Calculated properties

Calculations on the (001) surface of cobalt aluminide (CoAl) (space group No. 198) (4.5 Å film) with r²SCAN yield a mean density of states in a window of roughly ±0.2 eV centred on E<sub>F</sub> of 0.624 states/eV per atom. Calculations on In<sub>3</sub>Ag<sub>5</sub> (space group No. 38) with LDA yield a formation energy from the elements of -0.05 eV per atom.